compound & symmetry & case & functional & remark & change in the relaxed work of separation per Zn atom (its segregation energy from the crystal to the new surface, negative if it embrittles) [eV] & relative change in the relaxed work of separation (from the pure crystal's) [%] & relaxed work of separation (both faces together) [J/m²] \\
\hline
Si & Fd$\bar{3}$m & (111) cleavage through a layer of substitutional Zn on Si sites, zinc sheet concentration 1.95/nm², equivalent to 1 in every 4 primitive planar cells, neutral supercell, split at an interlayer distance of 2.36 Å & HSE06 on r2SCAN geometries & not checked against measurements; may depend on the slab's thickness; less certain, as the guest may lift the face's reconstruction & -2.08 & -21.3 & 2.41 \\